Calculated properties

- CoCu5 (Cmmm), on the lattice of PdCu5: AM05 DOS within ~0.2 eV of EF 0.910 states/eV per atom, spin polarisation of the electronic states near the Fermi level -67.67 %, largest atomic spin magnetic moment 1.402 μ_B
- ScPdAuSn (F-43m), lattice parameters set to ScPdCuSn values: hybrid DFT (HSE06) DOS within ~0.2 eV of EF 0.269 states/eV per atom, avg. Fermi velocity vF 7.906 10⁵ m/s
- La4Hf (R-3m), at 2 GPa: optB88-vdW DOS within ~0.2 eV of EF 1.388 states/eV per atom
- Ba3CuN2O (P4/mmm): HLE17 (remark: doubtful: a missing or small moment may come from starting with too little spin, or none) DOS within ~0.2 eV of EF 0.533 states/eV per atom